{"formula": "SiH(CH3)3(a) → SiH(CH3)2(a) + CH3(a) on fluorine-precovered iridium (111) at 11.6 F nm⁻²", "case": "surface cell area 1.03 nm²", "xc": "harmonic transition-state theory on optB88-vdW//rev-vdW-DF2", "remark": "the same calculation in rev-vdW-DF2 missed its lab check on clean surfaces' barriers; any barrier to entering the layer is left out; only an estimate, as no saddle converged; may be too fast, as any rise to the separated fragments isn't counted", "log10 of the reaction probability per collision from the gas (300 °C, if the layer doesn't block it)": 0.0}
{"formula": "reaction Sc(acac)3* → Sc(CH3C(O)CHC(CH2)O)(acac)2* + H* on Al/Sc-terminated Al3Sc(111) precovered with 15.3 Al per nm²", "case": "2.03 nm² cell, acac: acetylacetonate", "xc": "harmonic transition-state theory on optB88-vdW//rev-vdW-DF2", "remark": "the same calculation in rev-vdW-DF2 missed its lab check on clean surfaces' barriers; the surface itself rearranges; the layer rearranges into a higher form than its reference, and a lower one may exist; may be too fast, as any rise to the separated fragments isn't counted", "log10 of the reaction probability per collision from the gas (300 °C)": 0.0}